Relaxed structures from a DFT study of O on Si's site at the 30° Shockley partial in Si (Fd-3m)

They can include metastable forms and reference structures, such as a clean host or a free molecule. Learned potentials proposed many of the starting structures, and made any amorphous part.

The defect in the perfect supercell (OSi575), relaxed in r2SCAN:
576
Lattice="20.0042 -18.8602 0 20.0042 18.8602 0 0 0 15.3993" pbc="T T T"
Si 17.78 -12.581 -0.001
Si 11.116 -10.22 0
Si 17.783 -10.222 -0.001
Si 13.339 -9.433 0
Si 20.006 -9.433 0
Si 13.337 -7.075 0
Si 20.003 -7.075 0.001
Si 8.894 -6.286 0
Si 15.559 -6.288 0
Si 22.224 -6.286 0.003
Si 28.875 -6.234 -0.001
Si 8.889 -3.928 0
Si 15.555 -3.93 0
Si 22.217 -3.928 0.001
Si 28.836 -3.889 0.031
Si 4.445 -3.139 0
Si 11.111 -3.142 0
Si 17.778 -3.146 0.001
Si 24.435 -3.137 0.003
Si 31.061 -3.144 -0.001
Si 4.446 -0.78 -0.001
Si 11.111 -0.783 0
Si 17.779 -0.789 0.001
Si 24.44 -0.781 0.002
Si 6.668 0.009 -0.001
Si 13.334 0.002 0
Si 20.001 -0.002 0.001
Si 26.66 0.008 0.003
Si 13.336 2.36 0.001
Si 20.004 2.355 0.001
Si 26.666 2.364 0.001
Si 15.564 3.13 0.005
Si 22.226 3.144 0.001
Si 28.891 3.143 0.003
Si 15.573 5.481 0.008
Si 22.23 5.501 0.001
Si 28.895 5.5 0.001
Si 17.792 6.278 0.002
Si 24.452 6.289 0.001
Si 31.119 6.282 0
Si 17.799 8.634 0.001
Si 24.455 8.646 0.001
Si 20.018 9.426 0.002
Si 26.677 9.43 0.001
Si 20.03 11.783 0.008
Si 26.676 11.788 0.001
Si 22.244 12.576 0.004
Si 22.227 14.933 0
Si 32.26 -6.308 1.701
Si 18.89 -15.722 1.923
Si 18.895 -13.363 1.923
Si 25.567 -13.352 1.922
Si 14.449 -12.582 1.924
Si 21.119 -12.574 1.923
Si 14.45 -10.222 1.924
Si 21.123 -10.216 1.923
Si 27.796 -10.203 1.918
Si 10.006 -9.432 1.925
Si 16.672 -9.435 1.924
Si 23.347 -9.426 1.922
Si 30.019 -9.411 1.911
Si 10.005 -7.073 1.925
Si 16.67 -7.076 1.925
Si 23.341 -7.069 1.926
Si 30.024 -7.053 1.886
Si 12.226 -6.287 1.925
Si 18.893 -6.29 1.927
Si 25.563 -6.277 1.929
Si 32.217 -3.952 1.886
Si 5.556 -3.925 1.925
Si 12.222 -3.929 1.925
Si 18.888 -3.932 1.926
Si 25.538 -3.921 1.934
Si 34.439 -3.162 1.911
Si 7.779 -3.138 1.925
Si 14.443 -3.143 1.925
Si 21.109 -3.144 1.927
Si 1.105 -0.787 1.922
Si 7.779 -0.779 1.924
Si 14.444 -0.785 1.926
Si 21.111 -0.787 1.927
Si 27.767 -0.769 1.934
Si 34.445 -0.803 1.919
Si 3.329 0.002 1.923
Si 10.001 0.009 1.923
Si 16.668 -0.005 1.928
Si 23.332 0.002 1.928
Si 29.997 -0.008 1.929
Si 36.667 -0.011 1.921
Si 36.672 2.348 1.923
Si 3.333 2.36 1.923
Si 10.002 2.368 1.922
Si 16.672 2.351 1.931
Si 23.336 2.359 1.927
Si 30.004 2.351 1.926
Si 18.894 3.14 1.927
Si 25.558 3.147 1.927
Si 32.228 3.13 1.923
Si 5.557 3.15 1.923
Si 12.223 3.158 1.92
Si 12.224 5.52 1.916
Si 18.899 5.497 1.928
Si 25.562 5.504 1.926
Si 32.231 5.491 1.923
Si 7.785 6.299 1.92
Si 14.455 6.281 1.924
Si 21.12 6.286 1.927
Si 27.786 6.286 1.927
Si 14.469 8.636 1.934
Si 21.124 8.643 1.928
Si 27.788 8.644 1.926
Si 16.688 9.419 1.927
Si 23.345 9.433 1.926
Si 16.686 11.772 1.934
Si 23.347 11.79 1.93
Si 18.903 12.57 1.924
Si 25.568 12.576 1.928
Si 18.877 14.927 1.916
Si 21.103 15.715 1.92
Si 27.747 -3.119 1.951
Si 20.003 -16.505 3.849
Si 22.226 -15.716 3.849
Si 15.561 -13.367 3.849
Si 22.231 -13.358 3.849
Si 17.784 -12.578 3.849
Si 24.454 -12.569 3.848
Si 11.118 -10.221 3.849
Si 17.786 -10.22 3.849
Si 24.459 -10.211 3.848
Si 13.34 -9.434 3.85
Si 20.01 -9.433 3.849
Si 26.683 -9.424 3.846
Si 13.337 -7.075 3.85
Si 26.692 -7.067 3.843
Si 15.559 -6.289 3.85
Si 28.922 -6.281 3.834
Si 8.889 -3.926 3.85
Si 15.553 -3.93 3.85
Si 28.89 -3.926 3.847
Si 35.553 -3.937 3.842
Si 31.121 -3.171 3.834
Si 4.439 -3.141 3.848
Si 11.111 -3.139 3.85
Si 4.441 -0.783 3.848
Si 11.11 -0.78 3.849
Si 31.119 -0.808 3.843
Si 37.78 -0.792 3.847
Si 6.665 0.005 3.849
Si 13.332 0.008 3.848
Si 33.338 -0.014 3.846
Si 33.34 2.345 3.848
Si 6.668 2.363 3.849
Si 13.332 2.367 3.848
Si 35.562 3.135 3.848
Si 8.89 3.152 3.848
Si 8.893 5.51 3.847
Si 11.115 6.3 3.846
Si 31.121 6.28 3.849
Si 11.117 8.658 3.842
Si 13.341 9.44 3.837
Si 13.326 11.796 3.754
Si 15.552 12.566 3.837
Si 22.219 14.933 3.847
Si 17.772 15.711 3.846
Si 19.999 18.857 3.848
Si 20.008 -7.076 3.851
Si 8.895 -6.285 3.85
Si 22.231 -6.287 3.853
Si 22.217 -3.93 3.854
Si 17.776 -3.147 3.85
Si 24.435 -3.14 3.858
Si 17.778 -0.79 3.852
Si 24.442 -0.783 3.853
Si 19.999 -0.002 3.85
Si 26.663 0.01 3.858
Si 20.004 2.355 3.851
Si 26.669 2.364 3.854
Si 15.558 3.145 3.852
Si 22.225 3.145 3.851
Si 28.896 3.137 3.853
Si 15.56 5.503 3.854
Si 22.23 5.502 3.851
Si 28.898 5.496 3.851
Si 17.785 6.284 3.852
Si 24.452 6.291 3.85
Si 17.791 8.64 3.855
Si 24.455 8.647 3.85
Si 20.011 9.43 3.852
Si 26.678 9.432 3.85
Si 20.005 11.788 3.854
Si 26.678 11.79 3.852
Si 22.228 12.576 3.852
Si 18.892 -15.72 5.774
Si 18.895 -13.362 5.774
Si 25.565 -13.354 5.774
Si 14.45 -12.58 5.774
Si 21.119 -12.574 5.774
Si 14.451 -10.222 5.774
Si 21.122 -10.216 5.774
Si 27.792 -10.208 5.774
Si 10.008 -9.432 5.774
Si 16.674 -9.434 5.774
Si 23.346 -9.428 5.774
Si 10.006 -7.073 5.774
Si 16.671 -7.076 5.774
Si 23.352 -7.071 5.774
Si 30.019 -7.063 5.774
Si 12.227 -6.286 5.774
Si 18.893 -6.291 5.774
Si 25.58 -6.285 5.774
Si 32.247 -6.3 5.775
Si 5.552 -3.926 5.774
Si 12.222 -3.927 5.774
Si 18.885 -3.934 5.774
Si 25.559 -3.928 5.774
Si 32.224 -3.944 5.774
Si 34.446 -3.155 5.774
Si 7.775 -3.139 5.774
Si 14.443 -3.14 5.774
Si 21.103 -3.144 5.774
Si 27.783 -3.144 5.774
Si 1.106 -0.787 5.774
Si 7.776 -0.781 5.774
Si 14.442 -0.781 5.774
Si 21.109 -0.787 5.774
Si 27.782 -0.786 5.774
Si 34.448 -0.797 5.774
Si 3.33 0.001 5.774
Si 9.999 0.007 5.774
Si 16.666 -0.001 5.774
Si 23.33 0.004 5.774
Si 30.011 -0.02 5.774
Si 36.67 -0.007 5.774
Si 30.009 2.342 5.774
Si 3.333 2.359 5.774
Si 10.001 2.365 5.774
Si 16.669 2.356 5.774
Si 23.336 2.36 5.774
Si 36.673 2.351 5.774
Si 5.556 3.148 5.774
Si 18.892 3.141 5.774
Si 32.23 3.133 5.774
Si 12.223 3.153 5.774
Si 25.557 3.152 5.774
Si 12.224 5.512 5.774
Si 18.897 5.497 5.775
Si 25.562 5.507 5.774
Si 32.232 5.492 5.774
Si 7.783 6.294 5.774
Si 14.445 6.3 5.774
Si 21.118 6.287 5.775
Si 27.787 6.286 5.775
Si 21.123 8.645 5.774
Si 27.789 8.644 5.774
Si 14.445 8.663 5.774
Si 10.011 9.44 5.774
Si 16.672 9.43 5.774
Si 23.344 9.433 5.774
Si 16.653 11.786 5.774
Si 23.342 11.791 5.774
Si 18.881 12.572 5.774
Si 25.564 12.577 5.774
Si 18.884 14.929 5.774
Si 21.108 15.716 5.774
Si 20.003 -16.505 7.7
Si 22.226 -15.716 7.7
Si 15.561 -13.367 7.7
Si 22.231 -13.358 7.7
Si 17.784 -12.578 7.7
Si 24.454 -12.569 7.7
Si 11.118 -10.221 7.7
Si 17.786 -10.22 7.7
Si 24.459 -10.211 7.701
Si 13.34 -9.434 7.699
Si 20.01 -9.433 7.7
Si 26.683 -9.424 7.702
Si 13.337 -7.076 7.699
Si 20.008 -7.075 7.698
Si 26.692 -7.067 7.706
Si 8.895 -6.285 7.698
Si 15.559 -6.289 7.699
Si 22.231 -6.287 7.696
Si 28.921 -6.281 7.714
Si 8.889 -3.926 7.699
Si 15.554 -3.93 7.699
Si 22.217 -3.93 7.695
Si 28.89 -3.926 7.701
Si 35.553 -3.937 7.707
Si 31.121 -3.171 7.714
Si 4.439 -3.141 7.701
Si 11.111 -3.139 7.699
Si 17.776 -3.147 7.699
Si 24.435 -3.14 7.69
Si 4.442 -0.783 7.7
Si 11.11 -0.78 7.7
Si 17.778 -0.79 7.697
Si 24.442 -0.783 7.696
Si 31.119 -0.808 7.706
Si 37.78 -0.792 7.702
Si 6.665 0.005 7.7
Si 13.332 0.008 7.7
Si 19.999 -0.001 7.699
Si 26.663 0.01 7.691
Si 33.338 -0.014 7.703
Si 33.34 2.345 7.701
Si 6.668 2.363 7.7
Si 13.332 2.367 7.701
Si 20.004 2.355 7.698
Si 26.669 2.365 7.695
Si 15.558 3.145 7.697
Si 22.225 3.145 7.698
Si 28.896 3.137 7.696
Si 35.562 3.135 7.701
Si 8.89 3.152 7.701
Si 8.893 5.51 7.702
Si 15.56 5.503 7.695
Si 22.23 5.502 7.698
Si 28.898 5.496 7.698
Si 11.115 6.3 7.702
Si 17.785 6.284 7.697
Si 24.452 6.291 7.699
Si 31.121 6.28 7.7
Si 17.791 8.64 7.694
Si 24.455 8.647 7.699
Si 11.117 8.658 7.707
Si 13.341 9.44 7.712
Si 20.011 9.43 7.697
Si 26.678 9.432 7.698
Si 20.005 11.788 7.695
Si 26.678 11.79 7.697
Si 15.552 12.566 7.712
Si 22.228 12.576 7.697
Si 22.219 14.933 7.702
Si 17.772 15.711 7.702
Si 19.999 18.857 7.701
Si 13.326 11.796 7.796
Si 18.891 -15.722 9.626
Si 18.895 -13.363 9.626
Si 25.567 -13.352 9.626
Si 14.449 -12.582 9.625
Si 21.119 -12.574 9.626
Si 14.45 -10.222 9.625
Si 21.123 -10.216 9.626
Si 27.797 -10.203 9.63
Si 10.006 -9.432 9.624
Si 16.672 -9.434 9.624
Si 23.347 -9.426 9.626
Si 30.019 -9.411 9.638
Si 10.005 -7.073 9.624
Si 16.67 -7.076 9.623
Si 23.341 -7.069 9.623
Si 12.226 -6.287 9.624
Si 18.893 -6.29 9.622
Si 25.563 -6.277 9.62
Si 5.556 -3.925 9.624
Si 12.222 -3.929 9.624
Si 18.888 -3.932 9.623
Si 25.538 -3.921 9.614
Si 34.439 -3.162 9.638
Si 7.779 -3.138 9.624
Si 14.443 -3.143 9.624
Si 21.109 -3.144 9.622
Si 27.746 -3.118 9.597
Si 1.105 -0.787 9.627
Si 7.779 -0.779 9.625
Si 14.444 -0.785 9.623
Si 21.111 -0.787 9.622
Si 27.767 -0.769 9.615
Si 34.445 -0.803 9.63
Si 3.329 0.002 9.626
Si 10.001 0.009 9.626
Si 16.668 -0.005 9.621
Si 23.332 0.002 9.621
Si 29.997 -0.008 9.62
Si 36.667 -0.011 9.628
Si 36.672 2.348 9.626
Si 3.334 2.36 9.626
Si 10.002 2.368 9.627
Si 16.672 2.351 9.618
Si 23.336 2.359 9.622
Si 30.004 2.351 9.623
Si 18.894 3.14 9.622
Si 25.558 3.147 9.622
Si 32.228 3.13 9.626
Si 5.557 3.15 9.626
Si 12.223 3.158 9.629
Si 12.224 5.52 9.633
Si 18.899 5.497 9.621
Si 25.562 5.504 9.623
Si 32.231 5.491 9.626
Si 7.785 6.299 9.628
Si 14.455 6.281 9.625
Si 21.12 6.286 9.622
Si 27.786 6.286 9.622
Si 14.469 8.636 9.615
Si 21.124 8.643 9.621
Si 27.788 8.644 9.623
Si 16.688 9.419 9.622
Si 23.345 9.433 9.623
Si 16.686 11.772 9.615
Si 23.348 11.79 9.618
Si 18.903 12.57 9.625
Si 25.568 12.577 9.621
Si 18.877 14.927 9.633
Si 21.104 15.715 9.629
Si 30.024 -7.053 9.662
Si 32.217 -3.952 9.663
Si 32.26 -6.308 9.848
Si 17.78 -12.581 11.55
Si 11.116 -10.22 11.549
Si 17.783 -10.222 11.55
Si 13.339 -9.433 11.549
Si 20.006 -9.433 11.549
Si 13.337 -7.075 11.549
Si 20.003 -7.075 11.548
Si 8.894 -6.286 11.549
Si 15.559 -6.288 11.549
Si 22.224 -6.286 11.546
Si 28.875 -6.234 11.549
Si 8.889 -3.928 11.549
Si 15.555 -3.93 11.549
Si 22.217 -3.928 11.548
Si 28.836 -3.889 11.517
Si 4.445 -3.139 11.549
Si 11.111 -3.142 11.549
Si 17.777 -3.146 11.548
Si 24.435 -3.137 11.546
Si 31.061 -3.144 11.55
Si 4.446 -0.78 11.549
Si 11.111 -0.783 11.549
Si 17.779 -0.789 11.548
Si 24.44 -0.781 11.547
Si 13.334 0.002 11.549
Si 20.001 -0.002 11.548
Si 26.66 0.008 11.546
Si 13.336 2.36 11.549
Si 20.004 2.355 11.548
Si 26.666 2.364 11.548
Si 15.564 3.129 11.544
Si 22.226 3.144 11.548
Si 28.891 3.143 11.546
Si 15.573 5.481 11.541
Si 22.23 5.501 11.548
Si 28.895 5.5 11.548
Si 17.792 6.278 11.547
Si 24.452 6.289 11.548
Si 31.119 6.282 11.549
Si 17.799 8.634 11.547
Si 24.455 8.646 11.548
Si 20.018 9.426 11.547
Si 26.677 9.43 11.548
Si 20.03 11.784 11.541
Si 26.676 11.788 11.548
Si 22.245 12.576 11.544
Si 22.227 14.933 11.549
Si 20.001 -16.507 11.551
Si 22.226 -15.715 11.551
Si 15.558 -13.371 11.551
Si 22.232 -13.357 11.551
Si 24.457 -12.563 11.551
Si 24.463 -10.206 11.553
Si 26.689 -9.408 11.555
Si 26.663 -7.055 11.556
Si 35.534 -3.956 11.57
Si 31.097 -0.785 11.556
Si 37.774 -0.799 11.555
Si 6.668 0.009 11.55
Si 33.325 -0.026 11.555
Si 39.999 -0.005 11.553
Si 33.335 2.338 11.553
Si 6.672 2.369 11.551
Si 35.556 3.129 11.551
Si 8.893 3.158 11.553
Si 8.9 5.52 11.555
Si 11.117 6.316 11.563
Si 11.13 8.682 11.57
Si 13.377 9.375 11.561
Si 15.625 12.555 11.561
Si 17.758 15.706 11.563
Si 13.464 11.698 11.841
Si 18.873 -15.742 13.474
Si 18.885 -13.377 13.474
Si 25.591 -13.318 13.474
Si 14.448 -12.58 13.474
Si 21.11 -12.582 13.474
Si 14.449 -10.221 13.474
Si 21.116 -10.222 13.474
Si 27.862 -10.114 13.474
Si 10.006 -9.432 13.474
Si 16.672 -9.434 13.474
Si 23.34 -9.429 13.474
Si 30.103 -9.224 13.474
Si 10.004 -7.074 13.474
Si 16.67 -7.075 13.474
Si 23.328 -7.071 13.474
Si 30.089 -6.778 13.474
Si 12.226 -6.287 13.474
Si 18.892 -6.289 13.474
Si 25.546 -6.274 13.474
Si 31.98 -4.107 13.474
Si 5.556 -3.927 13.474
Si 12.223 -3.929 13.474
Si 18.887 -3.931 13.474
Si 25.541 -3.918 13.474
Si 34.291 -3.303 13.474
Si 7.778 -3.14 13.474
Si 14.445 -3.143 13.474
Si 21.108 -3.143 13.474
Si 27.758 -3.128 13.474
Si 34.383 -0.894 13.474
Si 1.115 -0.78 13.474
Si 7.778 -0.782 13.474
Si 14.445 -0.785 13.474
Si 21.11 -0.786 13.474
Si 27.764 -0.774 13.474
Si 36.623 -0.061 13.474
Si 3.339 0.013 13.474
Si 10.001 0.004 13.474
Si 16.669 -0.005 13.474
Si 23.332 0.003 13.474
Si 29.988 0.006 13.474
Si 36.648 2.314 13.474
Si 3.346 2.374 13.474
Si 10.003 2.362 13.474
Si 16.673 2.351 13.474
Si 23.335 2.36 13.474
Si 29.998 2.361 13.474
Si 12.225 3.146 13.474
Si 18.895 3.139 13.474
Si 25.557 3.148 13.474
Si 32.225 3.135 13.474
Si 5.572 3.173 13.474
Si 12.232 5.504 13.474
Si 18.9 5.495 13.474
Si 25.561 5.504 13.474
Si 32.23 5.494 13.474
Si 14.472 6.239 13.474
Si 21.121 6.285 13.474
Si 27.785 6.286 13.474
Si 7.818 6.357 13.474
Si 14.487 8.577 13.474
Si 21.126 8.642 13.474
Si 27.787 8.644 13.474
Si 16.694 9.416 13.474
Si 23.346 9.431 13.474
Si 16.75 11.777 13.474
Si 23.347 11.788 13.474
O 13.105 11.947 13.475
Si 18.95 12.57 13.474
Si 25.567 12.575 13.474
Si 18.897 14.928 13.474
Si 21.118 15.722 13.474
Si 13.464 11.698 15.108
Si 20.001 -16.507 15.397
Si 22.226 -15.715 15.397
Si 15.558 -13.371 15.397
Si 22.232 -13.357 15.397
Si 24.457 -12.563 15.397
Si 24.463 -10.206 15.394
Si 26.689 -9.408 15.393
Si 26.663 -7.055 15.392
Si 35.534 -3.956 15.378
Si 31.097 -0.785 15.392
Si 37.774 -0.799 15.393
Si 33.325 -0.026 15.393
Si 39.999 -0.005 15.395
Si 33.335 2.338 15.395
Si 6.672 2.369 15.398
Si 35.556 3.129 15.397
Si 8.893 3.158 15.395
Si 8.9 5.52 15.394
Si 11.117 6.316 15.385
Si 11.13 8.683 15.378
Si 13.377 9.374 15.387
Si 15.626 12.556 15.386
Si 17.758 15.706 15.385
